DFT results

Calculations on V_O–H complex near the a-Al2O3/a-In3GaZn2O8 interface (distance from interface 1 into the amorphous In3GaZn2O8: 2.6 Å) with DFT-HSE06 (remark: one site in one model; the passivant doesn't stay bonded at the defect; includes a wider rearrangement of the stack; its depth differs with its charge; not checked against measurements) yield a binding energy (positive if bound) relative to interstitial H 5.3 Å into the amorphous In3GaZn2O8 (Fermi level at the CBM of amorphous In3GaZn2O8) of -0.35 eV.